Simulation summary

barium lead titanium oxide (Ba2PbTiO6) (space group P4mm, No. 99) by DFT (r2SCAN) -> C33 165.6 GPa, C44 79.49 GPa